According to optB88-vdW, trigonal PdCoNi (P3m1) has an average DOS within approximately ±0.4 eV of the Fermi level of 1.227 states/eV per atom, a spin polarisation in the vicinity of the Fermi level of -64.73 % and a largest local magnetic moment (spin contribution) of 1.774 μ_B.
At the PBEsol level, a neutral Ti-on-Hf antisite (site 1 of 2) in triclinic Hf<sub>3</sub>ZrTi<sub>2</sub>N<sub>6</sub> (P-1) (24-atom cell) shows an average DOS within approximately ±0.4 eV of the Fermi level of 0.379 states/eV per atom.